- CGe8Si3 (P3m1): MS1 density of states within about 0.4 eV of the Fermi level 0.066 states/eV per atom
- Nb2ReS8W (Pmm2): DFT (LDA) density of states within about 0.4 eV of the Fermi level 0.474 states/eV per atom
- La3Te4 (I-43d), -1% uniaxial strain along [110]: DFT-PBEsol density of states within about 0.4 eV of the Fermi level 0.724 states/eV per atom, energy relative to the unstrained cell 0.727 meV/atom, uniaxial stress, positive in tension -0.774 GPa
- AlIn3La12 (P4/mmm): SG4 density of states within about 0.4 eV of the Fermi level 1.261 states/eV per atom